With PBEsol, we obtain for HfNbTi₂O₈ (No. 8) (ε_biax = -0.75% in the (001) plane) a lattice parameter a of 12.52 Å, a cell parameter along the b axis of 3.839 Å, a c-axis length of 6.701 Å, a ρ of 5.340 g/cm^3, a mean NN distance of 1.897 Å and a shortest O nearest-neighbour distance of 1.802 Å. With PBE+D3(BJ), we obtain for NbWS2Se2 (P3m1) an electronic density of states near the Fermi level (within about 0.2 eV) of 0.461 states/eV per atom, a G_VRH of 37.09 GPa, a VRH Young's modulus of 91.82 GPa, a C11 of 192.3 GPa, a C12 of 49.76 GPa and a C13 of 10.75 GPa.